Simulation summary

At the r²SCAN+rVV10 level, CaYCuSi (F-43m) shows a density of states within about 0.2 eV of the Fermi level of 0.395 states/eV per atom and a mean Fermi velocity of 4.732 10⁵ m/s. At the LDA level, CsZn₄Bi₃ (P4/mmm) shows a density of states within about 0.2 eV of the Fermi level of 0.136 states/eV per atom. At the optB88-vdW level, SrCaCo4Ge4 (Cmmm) shows a density of states within about 0.2 eV of the Fermi level of 0.457 states/eV per atom. According to PBEsol, SrLaAg2Ge2 (P-3m1) (remark: doubtful: it relaxed to a cell whose proportions differ from the given one's by over 8%) has a density of states within about 0.2 eV of the Fermi level of 0.634 states/eV per atom, a shear modulus (Hill average) of 33.02 GPa, a Young's modulus (Hill average) of 83.72 GPa, an elastic constant C11 of 130.8 GPa, an elastic constant C12 of 37.91 GPa and an elastic constant C13 of 43.54 GPa. According to HSE06, LaCoZnGa<sub>2</sub> (I-4m2) has a density of states within about 0.2 eV of the Fermi level of 0.364 states/eV per atom, a spin polarisation near the Fermi level of -5.54 %, a shear modulus (Hill average) of 56.61 GPa, a Young's modulus (Hill average) of 137.3 GPa, an elastic constant C11 of 160.7 GPa and an elastic constant C12 of 26.57 GPa. At the LDA level, NbN (Pm-3m) shows a density of states within about 0.2 eV of the Fermi level of 0.798 states/eV per atom. According to HLE17, beta-ZrSi (Cmcm) has a density of states within about 0.2 eV of the Fermi level of 0.306 states/eV per atom. According to BEEF-vdW, NbRh2Hg (I4/mmm) (+1% biaxial strain in the (001) plane) has a density of states within about 0.2 eV of the Fermi level of 0.470 states/eV per atom, a mean Fermi velocity of 4.882 10⁵ m/s, an energy relative to the unstrained cell of 1.579 meV/atom and a mean in-plane stress, positive in tension of 1.730 GPa. According to PBEsol, BaZrCu (P4/nmm) has a density of states within about 0.2 eV of the Fermi level of 1.187 states/eV per atom, a shear modulus (Hill average) of 17.59 GPa, a Young's modulus (Hill average) of 45.97 GPa, an elastic constant C11 of 71.93 GPa, an elastic constant C12 of 21.97 GPa and an elastic constant C13 of 28.58 GPa. At the HSE06 level, Sc<sub>3</sub>PtRh<sub>2</sub>Ga<sub>3</sub> (P-62m) shows a density of states within about 0.2 eV of the Fermi level of 0.517 states/eV per atom. According to HSE06, BaInAlGe2 (P3m1) has a density of states within about 0.2 eV of the Fermi level of 0.051 states/eV per atom, a shear modulus (Hill average) of 30.53 GPa, a Young's modulus (Hill average) of 76.25 GPa, an elastic constant C11 of 106.8 GPa, an elastic constant C12 of 26.15 GPa and an elastic constant C13 of 24.80 GPa. At the vdW-DF level, ScZr<sub>2</sub>Si (I-4m2) shows a density of states within about 0.2 eV of the Fermi level of 0.950 states/eV per atom and a mean Fermi velocity of 2.680 10⁵ m/s. According to mBEEF, Ge<sub>8</sub>SiC (Imm2) (-3.6% (001) biaxial strain) has a density of states within about 0.2 eV of the Fermi level of 0.042 states/eV per atom. According to rMS-RPBEl, Ti<sub>3</sub>WC<sub>3</sub>N (R3m) has a density of states within about 0.2 eV of the Fermi level of 0.338 states/eV per atom. At the rev-vdW-DF2 level, MoN (P63/mmc) (+1.2% biaxial strain in the (10-10) plane) shows a density of states within about 0.2 eV of the Fermi level of 0.398 states/eV per atom. According to PBEsol+SOC, Fe<sub>5</sub>Co (Cmmm) has a density of states within about 0.2 eV of the Fermi level of 0.653 states/eV per atom, a largest spin moment on one atom of 2.525 μB and a largest orbital moment on one atom, in size of 0.077 μB. According to r²SCAN+rVV10, Hf<sub>4</sub>RhIn (P4/mmm) (+2.4% biaxial (001) strain at constant perpendicular cell length) has a density of states within about 0.2 eV of the Fermi level of 0.619 states/eV per atom. According to r2SCAN, YCoSi<sub>2</sub> (Cmcm) (lattice fixed to that of LaCoSi<sub>2</sub>) has a density of states within about 0.2 eV of the Fermi level of 0.430 states/eV per atom, a spin polarisation near the Fermi level of 10.45 % and a largest spin moment on one atom of 0.824 μB. At the HSE06 level, V3Ru (Immm) shows a density of states within about 0.2 eV of the Fermi level of 0.467 states/eV per atom and a mean Fermi velocity of 5.284 10⁵ m/s. At the r2SCAN level, PtAu<sub>2</sub>Cu<sub>4</sub> (I4/mmm) shows a density of states within about 0.2 eV of the Fermi level of 0.300 states/eV per atom. At the r2SCAN level, TiW<sub>2</sub>Sb (P4<sub>2</sub>/mmc) shows a density of states within about 0.2 eV of the Fermi level of 0.490 states/eV per atom. At the rev-vdW-DF2 level, AgLaY (Cmcm) (lattice fixed to that of MgLaY) shows a density of states within about 0.2 eV of the Fermi level of 1.319 states/eV per atom. According to HSE06, GeSb (Fm-3m) has a density of states within about 0.2 eV of the Fermi level of 0.446 states/eV per atom. At the HSE06 level, LaLiZn<sub>2</sub>Al (Imm2) (lattice fixed to that of LaPdZn<sub>2</sub>Al) shows a density of states within about 0.2 eV of the Fermi level of 0.693 states/eV per atom. According to rev-vdW-DF2, SnSTe (R-3m) (lattice fixed to that of TiSTe) has a density of states within about 0.2 eV of the Fermi level of 0.450 states/eV per atom. According to r2SCAN, Sc2ZrGaC (P4/mmm) (on the lattice of Sc2TiGaC) has a density of states within about 0.2 eV of the Fermi level of 0.352 states/eV per atom. At the HSEsol+SOC level, TiRh<sub>2</sub>Zn (Fm-3m) shows a density of states within about 0.2 eV of the Fermi level of 0.089 states/eV per atom. At the r2SCAN level, Ni<sub>2</sub>Ge (P6<sub>3</sub>/mmc) (+1% (0001) biaxial strain) shows a density of states within about 0.2 eV of the Fermi level of 0.589 states/eV per atom, an energy relative to the unstrained cell of 3.058 meV/atom and a mean in-plane stress, positive in tension of 4.246 GPa. According to PBEsol, Ga<sub>3</sub>B<sub>2</sub>P<sub>3</sub>Sb<sub>2</sub> (R3m) (-0.5% (0001) biaxial strain) has a density of states within about 0.2 eV of the Fermi level of 0.124 states/eV per atom, an energy relative to the unstrained cell of 0.462 meV/atom and a mean in-plane stress, positive in tension of -0.828 GPa. At the r²SCAN+SOC level, BAl<sub>4</sub>AsSb<sub>4</sub> (R3m) shows a density of states within about 0.2 eV of the Fermi level of 0.051 states/eV per atom. At the PBEsol level, In<sub>2</sub>B<sub>2</sub>AsSb<sub>3</sub> (P-4m2) shows a density of states within about 0.2 eV of the Fermi level of 0.124 states/eV per atom, a shear modulus (Hill average) of 28.08 GPa, a Young's modulus (Hill average) of 74.07 GPa, an elastic constant C11 of 97.59 GPa, an elastic constant C12 of 55.12 GPa and an elastic constant C13 of 49.95 GPa. At the r²SCAN-L level, LuTiN<sub>2</sub> (R-3m) (lattice fixed to that of YTiN<sub>2</sub>) shows a density of states within about 0.2 eV of the Fermi level of 0.389 states/eV per atom and a mean Fermi velocity of 4.915 10⁵ m/s.